Al7BN8 (space group Cm, No. 8), Pt-on-Al substitution, alloy with ordered site occupancy, 4b crystallographic site with 4 adjacent nitrogen atoms, 1.90 Å away on average / r²SCAN (remark: this charge state isn't settled) / nearest-neighbour Pt–N distance, charge state +3 1.97 Å / platinum displacement from the lattice site in the +3 charge state 0.48 Å